Calculations on the initial uptake of tricarbonyl(trimethylenemethane)ruthenium after the inhibitor (dimethylamino)trimethylsilane (100 Pa; a layer with a one-molecule gap in each cell wherever it stays) on disordered RuO2 layer on Ru(0001), with 3.8 OH per nm² (a model of ruthenium's native oxide) versus amorphous SiO2 with 4.1 OH per nm² (precursor at 10 Pa) with transition-state theory on rev-vdW-DF2//r2SCAN+rVV10 (no better than guessing on published processes) (remark: this method missed its lab check on sticking probabilities; first steps on ideal surfaces, not a film's selectivity; one patch of a glass that a learned potential made; the limits are for a further step that takes 1 s or no time; the reference surface relaxed to a lower form; the slab has a lower form; this approach missed its lab check on selectivity; uptake on SiO2 is rough; uptake on oxidised Ru is rough) yield a lower-bound log₁₀ uptake-rate ratio, oxidised Ru/SiO2, at 250 °C of 2.6 and an upper estimate of the log10 relative uptake rate, surface-oxidized Ru versus SiO2, at 250 °C of 5.1.
With r2SCAN with HSE06 band edges, we obtain for O_Ge in Ge (remark: an unsure finite-size correction; a charge may not be stable; not converged with the cell's size; spin-orbit coupling matters here, and is left out; a less sure level; this method missed its lab check) a transition level ε(-/2-) measured from the VBM of 0.61 eV and a transition level ε(-/2-) measured down from the CBM of 0.15 eV.
With RPBE, we obtain for interstitial P in CoSi2 in Fm-3m (remark: not checked against measurements; a host atom left its site as it relaxed) a formation energy above that of the most favorable P site, at the Co-rich extreme where the formation energy of a native defect falls to zero of 1.18 eV, a formation energy above that of the most favorable P site, at the Si-rich extreme where the formation energy of a native defect falls to zero of 1.11 eV and a ΔEf relative to the most stable P site (midpoint chemical potentials) of 0.95 eV.
With optB88-vdW//rev-vdW-DF2, we obtain for WOCl3 adsorbed on the Si-terminated (112) surface of tetragonal WSi2 (remark: the same calculation in rev-vdW-DF2 missed its lab check on binding energies; the surface itself rearranges; some starts fell apart, so it may be short-lived) a harmonic-oscillator adsorption free energy at 10 Pa, 200 °C of -1.46 eV, a harmonic-oscillator adsorption free energy at 10 Pa, 300 °C of -1.15 eV and a harmonic-oscillator adsorption free energy at 10 Pa, 400 °C of -0.83 eV.
With RPBE on r2SCAN+rVV10 geometries, we obtain for Ir single atom on pristine 1H-phase MoSe2 monolayer, free-standing (remark: the same calculation in r2SCAN+rVV10 missed its lab check) a −ΔE_ads at the most stable site, relative to the free atom of 1.99 eV and an energy of the transition state for crossing the sheet, with the free atom as zero of -0.71 eV.
With optB88-vdW//rev-vdW-DF2, we obtain for CHCC(ads) → CCC(ads) + H(ads) on the Ni(111) surface (remark: the same calculation in rev-vdW-DF2 missed its lab check) an activation energy (Ea) relative to the adsorbed reactant state of 1.23 eV.
Calculations on H_i in GaP (charge -1, atom: P with 4 Ga at 2.35 to 2.68 Å, 4.4 Å from the defect) with PBEsol ΔSCF on r2SCAN geometries (remark: such values missed their lab check, which had only other elements) yield a P 2p core-level shift (CLS) referenced to the ideal bulk crystal of -0.64 eV.
With ωB97M-V/C-PCM//B3LYP-D4 with no outer waters, we obtain for the aqueous ligand substitution [WF5(H2O)] + F⁻ → [WF6]⁻ + H2O (remark: the same calculation in ωB97M-V/SMD missed its lab check) a log K for binding at 25 °C of 26.9.
Calculations on Ru(0001) with adsorbed CH2CCH2 with detailed balance with unit sticking on optB88-vdW//rev-vdW-DF2 (remark: the same calculation in rev-vdW-DF2 missed its lab check on binding energies) yield a log10 of the desorption rate constant in s⁻¹ at 200 °C of -8.0, a log10 of the desorption rate constant in s⁻¹ at 300 °C of -3.6 and a log10 of the desorption rate constant in s⁻¹ at 400 °C of -0.5.
Calculations on the third intermediate in the aqueous oxidation of the Si-H bond of Si(NH2)3-H (a cluster model of hydrogen-rich nitride or polysilazane) by H2O2 (3 further explicit waters, etchant at 1 mol/L, multistep oxidation; at this point: adduct) with ωB97M-V/SMD//B3LYP-D4 yield a Si(central)–H(leaving) Wiberg index of 0.78, a charge of the central Si in Knizia's intrinsic atomic orbital scheme of 1.48 e and an IAO partial charge of the leaving hydrogen atom of -0.28 e.
With ωB97X-D3(BJ), we obtain for the reactant complex of the gas-phase ligand exchange Cu(dmap)2 + SiH2Cl2 → Cu(dmap)Cl + SiH2ClOCH(CH2N(CH3)2)(CH3) (doublet; dmap: 1-dimethylamino-2-propoxide) a length of the Cu–O bond that is cleaved in the reaction of 2.01 Å, a Mayer bond index of the Cu-O bond that the reaction cleaves of 0.80, a length of the Si–Cl bond that is cleaved in the reaction of 2.13 Å, a Mayer bond index of the Si-Cl bond that the reaction cleaves of 0.94, a Cu-Cl internuclear distance for the bond formed in going from reactants to products of 2.66 Å and a Mayer bond order of the new Cu–Cl bond made by the reaction of 0.25.
Calculations on GeCl4 adsorbed on amorphous Al2O3 with 7.2 OH/nm² (1.11 nm² cell) with r2SCAN+rVV10 (remark: includes a surface proton's move; one patch of a glass that a learned potential made; the slab has a lower form) yield a change in the cell's dipole moment on adsorption (positive if its positive end points outward) of -0.41 e Å, a ZPE correction to E_ads of 0.07 eV and an entropy change upon adsorption within the harmonic approximation, T = 250 °C, p = 1 bar of -175 J/(mol K).